Computed values

| Formula | Symmetry | Case | Theory | Remark | Result |
|---|---|---|---|---|---|
| zirconium(III) nitride (ZrN) | P6$_{3}$/mmc | - | DFT (PBE) | - | density of states within about 0.2 eV of the Fermi level 0.250 states/eV per atom |
| TiFe | Pm$\bar{3}$m | - | DFT (PBEsol) | - | density of states within about 0.2 eV of the Fermi level 0.291 states/eV per atom; mean Fermi velocity 4.695 10⁵ m/s |
| Hf$_{2}$PtCu | - | thin (110)-oriented layer, around 9 Å in thickness | DFT (PBEsol) | - | density of states within about 0.2 eV of the Fermi level 0.944 states/eV per atom |
| VHfS4 | P2/m | sheet, 1 layer | DFT (PBE) | - | density of states within about 0.2 eV of the Fermi level 0.408 states/eV per atom; spin polarisation near the Fermi level 92.53 %; largest spin moment on one atom 1.309 μB |
| BaFe$_{2}$S$_{4}$ | I4/m | - | DFT (PBE) | - | density of states within about 0.2 eV of the Fermi level 0.625 states/eV per atom |
| lautite (CuAsS) | - | (001) surface, slab thickness = 8.1 Å | DFT (PBEsol) | - | density of states within about 0.2 eV of the Fermi level 0.527 states/eV per atom |
| Y$_{4}$AgHg$_{2}$In | R$\bar{3}$m | - | r2SCAN meta-GGA | - | density of states within about 0.2 eV of the Fermi level 0.747 states/eV per atom |
| RuIr | R-3m | (11-20) surface, 5.4 Å film | PW91 | - | density of states within about 0.2 eV of the Fermi level 1.291 states/eV per atom |
| SnCu | - | thin (10$\bar{1}$0)-oriented layer, t ≈ 11 Å, outermost Sn atoms replaced with Ti | r2SCAN+rVV10 | doubtful | density of states within about 0.2 eV of the Fermi level 0.392 states/eV per atom |
| tetragonal moly disilicide | - | (001) surface, slab thickness = 15.6 Å | r2SCAN meta-GGA | - | density of states within about 0.2 eV of the Fermi level 0.182 states/eV per atom |
| hcp Hf | P63/mmc | (10-10) surface, 10.9 Å film | DFT (PBEsol) | - | density of states within about 0.2 eV of the Fermi level 1.258 states/eV per atom |
| bcc elemental chromium | - | (111) surface, slab thickness = 6.5 Å | LDA (VWN) | - | density of states within about 0.2 eV of the Fermi level 1.314 states/eV per atom |
| Hf$_{3}$NbN$_{4}$ | C2/m | (100) surface, slab thickness = 5.2 Å | DFT (PBE) | - | density of states within about 0.2 eV of the Fermi level 0.768 states/eV per atom |
| LiAlSi | P4/nmm | (001) surface, slab thickness = 19.9 Å | DFT (PBEsol) | - | density of states within about 0.2 eV of the Fermi level 0.172 states/eV per atom |
| MnZnPd$_{2}$ | Pmmm | (110) surface, slab thickness = 4.5 Å | RPBE | - | density of states within about 0.2 eV of the Fermi level 0.394 states/eV per atom; spin polarisation near the Fermi level -15.50 %; largest spin moment on one atom 4.316 μB |
| Pd | Fm-3m | - | DFT-LDA | - | density of states within about 0.2 eV of the Fermi level 2.134 states/eV per atom; mean Fermi velocity 2.953 10⁵ m/s |
| HfZr$_{3}$ | P$\bar{6}$m2 | (11$\bar{2}$0) surface, slab thickness = 4.8 Å | RPBE | - | density of states within about 0.2 eV of the Fermi level 1.567 states/eV per atom |
| Hf$_{4}$AuCu | C2/m | (100) surface, slab thickness = 5.7 Å | DFT (PBE) | - | density of states within about 0.2 eV of the Fermi level 2.231 states/eV per atom |
| fcc aluminium | - | - | PBEsol+D3(BJ) | - | density of states within about 0.2 eV of the Fermi level 0.390 states/eV per atom; mean Fermi velocity 14.94 10⁵ m/s |
| Fe2As | P4/nmm | (001) surface, 17.3 Å film | r2SCAN meta-GGA | - | density of states within about 0.2 eV of the Fermi level 0.738 states/eV per atom; spin polarisation near the Fermi level -21.50 %; largest spin moment on one atom 2.725 μB |
| TaWS4 | Cm | sheet, 2 layers | r2SCAN meta-GGA | - | density of states within about 0.2 eV of the Fermi level 0.372 states/eV per atom |
| AuCuSn2 | P-3m1 | (11-20) surface, 8.5 Å film | optB86b-vdW | - | density of states within about 0.2 eV of the Fermi level 0.427 states/eV per atom |
| Mg$_{5}$Au | R32 | - | DFT (PBE) | - | density of states within about 0.2 eV of the Fermi level 0.309 states/eV per atom |
| Sr2Ag2AsPb | P-6m2 | (11-20) surface, 4.7 Å film | DFT (PBE) | - | density of states within about 0.2 eV of the Fermi level 1.000 states/eV per atom |
| vanadium(IV) oxide (VO$_{2}$) | - | thin (100)-oriented layer, t ≈ 11 Å, outermost O atoms replaced with Se | vdW-DF-C09 | - | density of states within about 0.2 eV of the Fermi level 0.469 states/eV per atom; spin polarisation near the Fermi level 81.95 %; largest spin moment on one atom 1.281 μB |
| nickel monosilicide (NiSi) | Pmmn | - | r2SCAN+rVV10 | - | density of states within about 0.2 eV of the Fermi level 0.256 states/eV per atom; mean Fermi velocity 6.087 10⁵ m/s |
| NbSSe | R3m | atomically thin sheet, 2-layer slab | PBE+D3(BJ) | - | density of states within about 0.2 eV of the Fermi level 0.894 states/eV per atom |
| Pt2GeSi | - | (100) film, about 7 Å thick (on the ordered crystal's own axes), with Ti for the outermost Ge | DFT (PBE) | - | density of states within about 0.2 eV of the Fermi level 0.415 states/eV per atom |
| tungsten diphosphide (WP$_{2}$) | Cmc2$_{1}$ | (010) surface, slab thickness = 11.2 Å | DFT (PBE) | - | density of states within about 0.2 eV of the Fermi level 0.380 states/eV per atom |
| HfTiSi$_{2}$ | P2$_{1}$/m | - | DFT (PBE) | - | density of states within about 0.2 eV of the Fermi level 0.283 states/eV per atom |
| Li$_{3}$Ag | P6$_{3}$/mmc | (0001) surface, slab thickness = 11.6 Å | DFT (PBEsol) | - | density of states within about 0.2 eV of the Fermi level 0.506 states/eV per atom |
| Fe$_{4}$Ni | I4/mmm | (001) surface, slab thickness = 21.3 Å | DFT (PBEsol) | - | density of states within about 0.2 eV of the Fermi level 1.004 states/eV per atom; spin polarisation near the Fermi level -64.66 %; largest spin moment on one atom 2.881 μB |